1. ZrCaSi$_2$, (010) film, about 8 Å thick, orientation given in the ordered crystal's axes, with lanthanum in place of the outermost calcium: r2SCAN+SOC workfunction 3.32 eV
2. HfN (P63/mmc), (10-10) surface, 8.2 Å film: PBE workfunction 3.84 eV; vs observed: HfN (Fm-3m): work function 3.7 eV
3. Ga$_3$Ni$_2$ (P$\bar{3}$m1), (0001) surface plane, thickness t = 14.8 Å: r2SCAN workfunction 4.62 eV
4. NbSSe, neutral selenium antisite on the niobium site in a sheet, 36-site supercell: PBEsol (remark: doubtful) workfunction 5.78 eV
5. Ce$_2$NAs (R$\bar{3}$m), (11$\bar{2}$0) surface plane, thickness t = 7.5 Å: r2SCAN workfunction 2.57 eV
6. anti-NiAs-type niobium nitride, (10$\bar{1}$0) surface plane, thickness t = 10.2 Å: PBEsol workfunction 3.80 eV; vs observed: NbN (phase not stated): work function 3.92 eV
7. WTaSi$_4$, (010) film, approximately 8 Å in thickness, {001}-oriented in the parent tetragonal frame, arsenic in place of the outermost silicon: LDA workfunction 4.94 eV
8. Ni$_2$HfSi$_2$ (I4/mmm), (100) surface plane, thickness t = 7.4 Å: r2SCAN workfunction 4.76 eV
9. rock-salt ZrN (Fm-3m), (001) surface, 4.6 Å film: rev-vdW-DF2 workfunction 3.07 eV; vs observed: ZrN (Fm-3m): work function 3.9 eV
10. AlMoTi$_2$ (Fm$\bar{3}$m), (110) surface plane, thickness t = 8.9 Å: PBEsol workfunction 4.47 eV
11. Ti$_2$SiGe, (010) film, thickness ≈ 7 Å, indices referred to the ordered cell: PBEsol workfunction 4.05 eV
12. TiS (P-6m2), (11-20) surface, 4.9 Å film: BLYP workfunction 3.66 eV
13. niobium monoboride, (001) film, slab thickness of about 8 Å: LDA workfunction 3.58 eV
14. orthorhombic platinum silicide, (010) surface plane, thickness t = 7.3 Å: WC workfunction 4.93 eV; vs observed: PtSi (Pnma): work function 4.97 eV
15. copper(II) selenide (F$\bar{4}$3m), (110) surface plane, thickness t = 5.7 Å: PBEsol workfunction 5.64 eV
16. NbSc (P$\bar{6}$m2), (11$\bar{2}$0) surface plane, thickness t = 4.6 Å: PBEsol+SOC workfunction 3.34 eV